DFT results

Q: What does MS1 give for C18H4F4N4Se4 in P-1?
A: The m_h* (harmonic average over directions) is 2.751 m0.

Q: What does r²SCAN give for Cd3Zn3S2Se4 in #6 (ε_biax = +1.6% in the (001) plane)?
A: The m_h* (harmonic average over directions) is 0.336 m0, the energy difference ΔE with respect to the unstrained lattice is 3.841 meV per atom and the mean in-plane stress σ_∥ (positive = tensile) is 1.662 GPa.

Q: What does r²SCAN give for LiAcFeH6 in P3m1 (remark: doubtful)?
A: The m_h* (harmonic average over directions) is 7.098 m0.

Q: What does GGA-PBEsol give for Cu3TaS3Te in #160 ([1-100] axis strained uniaxially by -2%)?
A: The m_h* (harmonic average over directions) is 0.564 m0, the energy difference ΔE with respect to the unstrained lattice is 1.716 meV per atom and the uniaxial stress (tension positive) is -1.221 GPa.

Q: What does r²SCAN+D3(BJ) give for C10H14O4Pt in P-1 (-1.6% biaxial strain in the (001) plane) (remark: doubtful)?
A: The m_h* (harmonic average over directions) is 2.015 m0.

Task: estimate the rVV10 result for the lithium bismuth oxide Li7BiO6 in #146 (remark: doubtful).
Answer: m_h* (harmonic average over directions) 2.848 m0

Q: What does DFT-LDA give for CdI2-type HfS2?
A: The m_h* (harmonic average over directions) is 0.779 m0.

Task: estimate the r²SCAN+D3(BJ) result for CBrN in #44.
Answer: m_h* (harmonic average over directions) 1.486 m0